First-principles data

* third transition state in the aqueous cleavage of the Si-Sb bond of SiF3-SbH2 (a cluster model of antimony-doped silicon) by F⁻, 3 further explicit waters, etchant at 1 mol/L, associative path; at this point: Si-Sb breaks: B3LYP-D4/C-PCM length of the Si–Sb bond to the leaving group 3.640 Å, imaginary-mode frequency ν$_{i}$ (magnitude) 51 cm-1